Simulation summary

When InMgBr₃ [Pnma] is calculated with r2SCAN and r2SCAN+rVV10, the optical permittivity ε_opt is 4.53, the vibrational part of the static dielectric constant is 14.5, the refr. index is 2.13, the double refraction is 0.058, the reflectivity below the band gap is 0.130 and the electronic dipole polarizability is 18.2 Å³ per formula unit.
We ran hybrid DFT (HSE06) on RuNa₂O₃ [C2/c] and found that its optical permittivity ε_opt is 4.74, its refr. index is 2.18, its double refraction is 0.581, its reflectivity below the band gap is 0.137 and its electronic dipole polarizability is 8.83 Å³ per formula unit.
When Y₄N₂S₃ [C2/m] is calculated with DFT (r2SCAN), the optical permittivity ε_opt is 5.84, the vibrational part of the static dielectric constant is 8.37, the refr. index is 2.42, the double refraction is 0.073, the reflectivity below the band gap is 0.172 and the electronic dipole polarizability is 28.2 Å³ per formula unit.
We ran DFT (r2SCAN) on CaZn(SO4)2 [C2/m] (remark: has imaginary modes) and found that its optical permittivity ε_opt is 2.67, its refr. index is 1.63, its double refraction is 0.015, its reflectivity below the band gap is 0.058, its electronic dipole polarizability is 12.6 Å³ per formula unit and its highest polar longitudinal optical phonon frequency is 1269 cm-1.
When Rh2(SO4)3 [R-3] is calculated with hybrid DFT (HSE06), the optical permittivity ε_opt is 3.59, the refr. index is 1.89, the double refraction is 0.010, the reflectivity below the band gap is 0.095 and the electronic dipole polarizability is 23.4 Å³ per formula unit.
We ran DFT (r2SCAN) on MgGeS₃O₁₂ [R3c] and found that its optical permittivity ε_opt is 2.51, its vibrational part of the static dielectric constant is 3.78, its refr. index is 1.58, its double refraction is 0.007, its reflectivity below the band gap is 0.051 and its electronic dipole polarizability is 17.3 Å³ per formula unit.
When MgP₂ [P4₃2₁2] is calculated with hybrid DFT (HSE06), the optical permittivity ε_opt is 6.53, the refr. index is 2.56, the double refraction is 0.178, the reflectivity below the band gap is 0.191 and the electronic dipole polarizability is 10.7 Å³ per formula unit.
We ran r2SCAN and r2SCAN+rVV10 on AgPSe₃F₆ [C2/m] and found that its optical permittivity ε_opt is 3.55, its vibrational part of the static dielectric constant is 3.73, its refr. index is 1.88, its double refraction is 0.220, its reflectivity below the band gap is 0.094 and its electronic dipole polarizability is 19.5 Å³ per formula unit.
When BaSr11Al4O16F4 [P422] is calculated with DFT (r2SCAN), the optical permittivity ε_opt is 3.22, the vibrational part of the static dielectric constant is 13.3, the refr. index is 1.79, the double refraction is 0.012, the reflectivity below the band gap is 0.081 and the electronic dipole polarizability is 52.3 Å³ per formula unit.
When V₅Rb₃O₁₄ [P31m] is calculated with DFT (r2SCAN), the optical permittivity ε_opt is 4.03, the vibrational part of the static dielectric constant is 13.4, the refr. index is 2.01, the double refraction is 0.497, the reflectivity below the band gap is 0.112 and the electronic dipole polarizability is 41.8 Å³ per formula unit.
We ran DFT (r2SCAN) on silicon oxide phosphate [R-3] and found that its optical permittivity ε_opt is 2.43, its vibrational part of the static dielectric constant is 2.81, its refr. index is 1.56, its double refraction is 0.026, its reflectivity below the band gap is 0.048 and its electronic dipole polarizability is 33.3 Å³ per formula unit.
When BiAgSeS [P6₃mc] is calculated with hybrid DFT (HSE06), the optical permittivity ε_opt is 11.6, the refr. index is 3.41, the double refraction is 0.733, the reflectivity below the band gap is 0.299 and the electronic dipole polarizability is 19.2 Å³ per formula unit.
We ran r2SCAN and r2SCAN+rVV10 on C4H2N5O6Rb [Pc] and found that its optical permittivity ε_opt is 2.73, its vibrational part of the static dielectric constant is 1.62, its refr. index is 1.65, its double refraction is 0.182, its reflectivity below the band gap is 0.060 and its electronic dipole polarizability is 18.4 Å³ per formula unit.
We ran hybrid DFT (HSE06) on MnCa₃O₄ [C2/m] and found that its optical permittivity ε_opt is 3.59, its refr. index is 1.90, its double refraction is 0.011, its reflectivity below the band gap is 0.096 and its electronic dipole polarizability is 11.5 Å³ per formula unit.
We ran hybrid DFT (HSE06) on BiSbF₈ [P2₁/m] and found that its optical permittivity ε_opt is 2.43, its refr. index is 1.56, its double refraction is 0.073, its reflectivity below the band gap is 0.047 and its electronic dipole polarizability is 11.0 Å³ per formula unit.
When GaSrGeH [P3m1] is calculated with DFT (r2SCAN), the optical permittivity ε_opt is 13.4, the vibrational part of the static dielectric constant is 5.97, the refr. index is 3.66, the double refraction is 0.727, the reflectivity below the band gap is 0.326 and the electronic dipole polarizability is 14.7 Å³ per formula unit.